DFT results

With DFT (r2SCAN), we obtain for YAu$_2$Si in Pnma, #62 a 44 component of the elastic stiffness tensor in Voigt notation of 50.7 GPa, a 55 component of the elastic stiffness tensor in Voigt notation of 57.2 GPa and a 66 component of the elastic stiffness tensor in Voigt notation of 56.7 GPa.
With r²SCAN+rVV10, we obtain for NaC$_6$O$_2$Br$_4$ in P2$_1$/c, #14 a band gap pressure coefficient of -44.6 meV/GPa, a calculated band-gap deformation potential dE_g/d ln V of 0.72 eV, a calculated logarithmic volume derivative of the minimum direct bandgap of 0.73 eV, a logarithmic volume derivative of the magnetic moment of 0.95 and a bulk modulus −V(∂P/∂V) of 16.1 GPa.